Within r2SCAN+rVV10 shifted to the HSE06 gap, orthorhombic Na2PbBr4 (space group Cmmm, no. 65) is found to have a direct absorption onset at α = 1 μm⁻¹ of 4.23 eV, a computed onset–gap separation (E_onset − E_gap) of 0.16 eV, a direct absorption onset at α = 10 μm⁻¹ of 4.75 eV, an absorption coefficient at 589 nm from direct transitions of 0.00 per μm and a photovoltaic efficiency limit of a 0.5 μm film from direct optical transitions of 0.0 %.
Within r2SCAN shifted to the HSE06 gap, triclinic Cd2P2O7 (space group P-1, no. 2) is found to have a direct absorption onset at α = 1 μm⁻¹ of 5.79 eV, a computed onset–gap separation (E_onset − E_gap) of 1.05 eV, a direct absorption onset at α = 10 μm⁻¹ of 6.78 eV, an absorption coefficient at 589 nm from direct transitions of 0.00 per μm and a photovoltaic efficiency limit of a 0.5 μm film from direct optical transitions of 0.0 %.
orthorhombic C10H6O4N4 (space group Fmmm, no. 69) was studied in r2SCAN+rVV10 shifted to the HSE06 gap, where its direct absorption onset at α = 1 μm⁻¹ equals 2.99 eV, its computed onset–gap separation (E_onset − E_gap) equals 0.04 eV, its direct absorption onset at α = 10 μm⁻¹ equals 3.34 eV, its absorption coefficient at 589 nm from direct transitions equals 0.00 per μm and its photovoltaic efficiency limit of a 0.5 μm film from direct optical transitions equals 4.6 %.
Ba2AmTaO6 (space group C2/m) was studied in r2SCAN shifted to the HSE06 gap, where its direct absorption onset at α = 1 μm⁻¹ equals 3.16 eV, its computed onset–gap separation (E_onset − E_gap) equals 0.21 eV, its direct absorption onset at α = 10 μm⁻¹ equals 3.16 eV, its absorption coefficient at 589 nm from direct transitions equals 0.00 per μm and its photovoltaic efficiency limit of a 0.5 μm film from direct optical transitions equals 2.0 %.
Within r2SCAN shifted to the HSE06 gap, monoclinic Rb2Ca2UO6 (space group C2/m, no. 12) is found to have a direct absorption onset at α = 1 μm⁻¹ of 4.95 eV, a computed onset–gap separation (E_onset − E_gap) of 0.74 eV, a direct absorption onset at α = 10 μm⁻¹ of 5.22 eV, an absorption coefficient at 589 nm from direct transitions of 0.00 per μm and a photovoltaic efficiency limit of a 0.5 μm film from direct optical transitions of 0.0 %.
MgCdCl4 (space group C2/m) was studied in r2SCAN+rVV10 shifted to the HSE06 gap, where its direct absorption onset at α = 1 μm⁻¹ equals 5.61 eV, its computed onset–gap separation (E_onset − E_gap) equals 0.23 eV, its direct absorption onset at α = 10 μm⁻¹ equals 6.29 eV, its absorption coefficient at 589 nm from direct transitions equals 0.00 per μm and its photovoltaic efficiency limit of a 0.5 μm film from direct optical transitions equals 0.0 %.
triclinic PbMnGe2Cl8 (space group P-1, no. 2) was studied in r2SCAN+U+rVV10 shifted to the HSE06 gap, where its direct absorption onset at α = 1 μm⁻¹ equals 4.18 eV, its computed onset–gap separation (E_onset − E_gap) equals 0.07 eV, its direct absorption onset at α = 10 μm⁻¹ equals 4.44 eV, its absorption coefficient at 589 nm from direct transitions equals 0.00 per μm and its photovoltaic efficiency limit of a 0.5 μm film from direct optical transitions equals 0.0 %.
Rb2PrHoO4 (space group P2/m) was studied in r2SCAN shifted to the HSE06 gap (remark: 4f levels left out), where its direct absorption onset at α = 1 μm⁻¹ equals 4.90 eV, its computed onset–gap separation (E_onset − E_gap) equals 0.20 eV, its direct absorption onset at α = 10 μm⁻¹ equals 5.39 eV, its absorption coefficient at 589 nm from direct transitions equals 0.00 per μm and its photovoltaic efficiency limit of a 0.5 μm film from direct optical transitions equals 0.0 %.
Within r2SCAN shifted to the HSE06 gap, triclinic Cs2KCmF6 (space group P-1, no. 2) is found to have a direct absorption onset at α = 1 μm⁻¹ of 7.65 eV, a computed onset–gap separation (E_onset − E_gap) of 1.63 eV, a direct absorption onset at α = 10 μm⁻¹ of 7.83 eV, an absorption coefficient at 589 nm from direct transitions of 0.00 per μm and a photovoltaic efficiency limit of a 0.5 μm film from direct optical transitions of 0.0 %.
orthorhombic KGdF4 was studied in r2SCAN shifted to the HSE06 gap, where its direct absorption onset at α = 1 μm⁻¹ equals 9.52 eV, its computed onset–gap separation (E_onset − E_gap) equals 0.11 eV, its direct absorption onset at α = 10 μm⁻¹ equals 9.83 eV, its absorption coefficient at 589 nm from direct transitions equals 0.00 per μm and its photovoltaic efficiency limit of a 0.5 μm film from direct optical transitions equals 0.0 %.
monoclinic AgBeCl3 (space group P21/c, no. 14) was studied in r2SCAN+rVV10 shifted to the HSE06 gap, where its direct absorption onset at α = 1 μm⁻¹ equals 5.32 eV, its computed onset–gap separation (E_onset − E_gap) equals 0.60 eV, its direct absorption onset at α = 10 μm⁻¹ equals 6.09 eV, its absorption coefficient at 589 nm from direct transitions equals 0.00 per μm and its photovoltaic efficiency limit of a 0.5 μm film from direct optical transitions equals 0.0 %.
monoclinic Cs2Li2PbBr6 (space group C2/m, no. 12) was studied in r2SCAN shifted to the HSE06 gap with spin–orbit coupling, where its direct absorption onset at α = 1 μm⁻¹ equals 4.08 eV, its computed onset–gap separation (E_onset − E_gap) equals 0.27 eV, its direct absorption onset at α = 10 μm⁻¹ equals 4.08 eV, its absorption coefficient at 589 nm from direct transitions equals 0.00 per μm and its photovoltaic efficiency limit of a 0.5 μm film from direct optical transitions equals 0.0 %.